DFT results

Compound, System, Method, Remark, Result
low-cristobalite SiO2(101) carrying 4.9 single (Q³) SiOH groups per 100 Å², "reaction O-SiH(NMe2)2* + tBuOH → O-SiH(NMe2)(OtBu)* + HNMe2 (co-reactant's ligand exchange; following O-H* + SiH(NMe2)3 → O-SiH(NMe2)2* + HNMe2; the grafted Si is bonded to one O of the surface), 1.63 nm² cell", transition-state theory on HSE06-D3(BJ)//r2SCAN+rVV10 with a ωB97M-V cluster correction, r2SCAN+rVV10 missed its lab check on barriers; a higher saddle may lie on the way, log_10 k(100 °C) for barrier crossing by the adsorbed reactant (k in s⁻¹) -6.2; log_10 k(200 °C) for barrier crossing by the adsorbed reactant (k in s⁻¹) -2.4; log_10 k(300 °C) for barrier crossing by the adsorbed reactant (k in s⁻¹) 0.0; log_10 k(400 °C) for barrier crossing by the adsorbed reactant (k in s⁻¹) 1.7
transition state for N diffusion into Ru(10-11), "1.5 N atoms/nm², between its most stable site up to 2.15 Å deep and that 2.15 to 4.3 Å deep", rev-vdW-DF2, -, largest host-lattice atomic displacement u_max 0.30 Å; energy penalty for host lattice deformation 1.55 eV